DFT results

crystal & system & theory & remark & result \\
\hline
Co segregated at the Σ9 (114)[1-10] symmetric tilt grain boundary in fcc Rh & solute swapped for a Rh atom 0.7 Å from the plane of the boundary, one per 1.23 nm² of boundary area & r2SCAN meta-GGA & this method missed its lab check & impurity segregation energy with respect to the substitutional position in bulk Rh (negative = attractive) -0.17 eV \\
Cl impurity at the coincidence-matched Rh(111)/bilayer-graphene heterointerface & one solute in every 0.81 nm², 13:16 surface cells coincident, 13.9° twist, graphene lattice strained by -1.6% and -1.6% & r²SCAN+rVV10 & not checked against measurements; an idealized interface, with no sites tried inside the graphene & min E_seg vs. substitutional solute in bulk Rh (E_seg < 0: segregation favored) -2.95 eV \\
Ti at the Rh/β-Si₃N₄ coincidence phase boundary, (111) plane of Rh against (0001) plane of β-Si₃N₄ & 1.56 nm² of interface per solute atom, surface cell ratio 25:3, relative rotation 30°, residual Si₃N₄ strain 2% / 2% & r2SCAN meta-GGA & not checked against measurements; an idealized interface, with no sites tried inside the Si3N4 & min E_seg vs. substitutional solute in bulk Rh (E_seg < 0: segregation favored) -0.51 eV \\
Mo segregant at the O-terminated Rh(111)/SiO₂(0001) coincidence interface (SiO₂ as α-quartz) & 0.81 nm² of interface per solute atom, surface cell ratio 13:4, relative rotation 13.9°, residual SiO₂ strain -1.5% / -1.5% & DFT (PBEsol) & not checked against measurements; an idealized interface, with no sites tried inside the SiO2 & min E_seg vs. substitutional solute in bulk Rh (E_seg < 0: segregation favored) -1.06 eV \\
Al at the coincidence interface of Rh(111) with Ti-terminated TiN(111) & substituting on the most compressed Rh site, one solute atom per 1.00 nm², matched at 16:13 surface cells, rotated by 13.9°, TiN strained by -0.4% and -0.4% & r2SCAN meta-GGA & not checked against measurements; an idealized interface, with no sites tried inside the TiN & impurity segregation energy with respect to the substitutional position in bulk Rh (negative = attractive) 0.12 eV \\
chlorine at the coincidence-lattice interface of rhodium (111) with the tantalum-terminated (0001) face of WC-type TaN & solute occupying the most compressed Rh site, one per 1.00 nm², surface cells matched 16:13, rotated by 13.9°, TaN strained 1.5% and 1.5% & r2SCAN meta-GGA & not checked against measurements; an idealized interface, with no sites tried inside the TaN & impurity segregation energy with respect to the substitutional position in bulk Rh (negative = attractive) -0.58 eV \\
F at the coincidence interface of Rh(111) with cubic (3C) SiC(111) terminated by Si & solute occupying the most compressed Rh site, one per 0.75 nm², surface cells matched 4:3, rotated by 30°, SiC strained 0.7% and 0.7% & r2SCAN meta-GGA & not checked against measurements; an idealized interface, with no sites tried inside the SiC & impurity segregation energy with respect to the substitutional position in bulk Rh (negative = attractive) -0.41 eV \\
Cl at the Rh(111)/N-terminated wurtzite AlN(000-1) coincidence interface & 0.75 nm² of interface per solute atom, surface cell ratio 4:3, relative rotation 30°, residual AlN strain -0.1% / -0.1% & RPBE & not checked against measurements; an idealized interface, with no sites tried inside the AlN & min E_seg vs. substitutional solute in bulk Rh (E_seg < 0: segregation favored) -1.55 eV \\
Al at the coincidence-site-lattice interface Rh(111)/bcc Ta(110) & 1 solute per 0.75 nm², 6:5 surface unit cell match, twist angle 19.5°, Ta strain -0.4% and -2.4% & r2SCAN meta-GGA & not checked against measurements; an idealized interface, with no sites tried inside the Ta & min E_seg vs. substitutional solute in bulk Rh (E_seg < 0: segregation favored) -0.04 eV \\